Calculated properties

According to r2SCAN+U, steedeite (Mn₂NaH₂Si₃BO₁₁) has a density of states effective mass for electrons of 0.30 m_0, an effective density of states in the conduction band at room temperature of 4.1e+18 cm⁻³, an E(next same-spin CB) − E(lowest CB) of 2.32 eV, a separation between the spin-up and spin-down conduction band minima of 0.35 eV, a hole effective mass mh* of 3.8 m_0 and an effective hole mass for density of states calculations of 4.7 m_0. According to r2SCAN+rVV10, InGa2PaCl8 (space group P2/m) has a density of states effective mass for electrons of 25 m_0, an effective density of states in the conduction band at room temperature of 3.2e+21 cm⁻³, an energy separation to the next conduction band of 0.18 eV, a hole effective mass mh* of 6.0 m_0, an in-plane hole mass of 4.9 m_0 and an effective hole mass for density of states calculations of 8.7 m_0.